DFT results

Formula & Space group & Case & Method & Result \\
\hline
IrCr$_{5}$ & P4/mmm, No. 123 & - & r2SCAN+SOC & magnetic anisotropy constant -6.02 MJ/m³; magnetic anisotropy energy -0.59 meV per magnetic atom \\
Au$_{2}$PtMg & P4/mmm, No. 123 & 197Au Mössbauer spectroscopy & r2SCAN & quadrupole splitting (Au) 1.76 mm/s; field gradient Vzz (Au) 15.4 ×10²¹ V/m²; field gradient's asymmetry (Au) 0.70 \\
Al$_{4}$Ir$_{2}$RhCa & R$\bar{3}$m, No. 166 & 193Ir Mössbauer spectroscopy & r2SCAN & quadrupole splitting (Ir) 0.18 mm/s; field gradient Vzz (Ir) 1.19 ×10²¹ V/m²; field gradient's asymmetry (Ir) 0.00 \\
Y6Ag5Au & Cmmm & 197Au Mössbauer spectrum & r2SCAN & quadrupole splitting (Au) 0.12 mm/s \\